Computed values

r²SCAN+rVV10 run on (001)-oriented BaAu2SiSe4 surface (space group I222, No. 23), d_slab = 4.1 Å finished: theoretical direct band gap = 2.385 eV
HISS run on (10-10)-oriented CaVGe3 surface (space group P63/mmc, No. 194), d_slab = 21.3 Å finished: DOS within ~0.2 eV of E_F = 0.248 states/eV per atom
PBEsol+DMFT run on CoNiCu (space group P4mm), (110) surface, 3.5 Å film finished: maximum dynamically screened moment of a d shell in the paramagnetic state = 1.593 μB, max. d-shell μ_inst = 1.832 μB, quasiparticle mass renormalization = 4.365
SevenNet-l3i5 (machine-learned potential) run on (100)-oriented PtNi8 surface (space group I4/mmm, No. 139), d_slab = 11.2 Å finished: surface energy = 2.37 J/m2
r²SCAN+rVV10 run on K2Na2PdPtAs4 (space group C2/m, No. 12) (remark: doubtful: it includes the strain energy of another functional's geometry) finished: ΔH_f = -0.59 eV per atom
r²SCAN+SOC run on Y5AgZn2 (space group Fmmm), Cd substituting for Zn, 1 in 8 finished: DOS within ~0.4 eV of E_F = 1.042 states/eV per atom
MGGAC run on LiSc2TaO6 (space group R3, No. 146), neutral O monovacancy (VO) (4-fold site), supercell of 70 atoms finished: theoretical widest band gap in the vicinity of the Fermi level = 3.380 eV, theoretical energy separation between the highest filled and lowest empty states = 1.604 eV
r²SCAN+SOC run on YScPd (space group P-62m, No. 189) finished: DOS within ~0.2 eV of E_F = 1.128 states/eV per atom
DFT-LDA run on CoGe2 (space group C2/m), (100) surface, 10.8 Å film finished: DOS within ~0.2 eV of E_F = 0.524 states/eV per atom
r²SCAN run on (001)-oriented ZrCuGe surface (space group Pnma, No. 62), d_slab = 3.7 Å finished: DOS within ~0.2 eV of E_F = 0.653 states/eV per atom
r²SCAN run on BaPtZn (space group P63/mmc), neutral Pt vacancy, 24-atom cell finished: DOS within ~0.4 eV of E_F = 0.446 states/eV per atom
GGA-PBEsol run on Pt8Te (space group I4/mmm, No. 139) finished: minimum optical phonon frequency ω_min at the Γ point (imaginary modes negative) = 50.71 cm⁻¹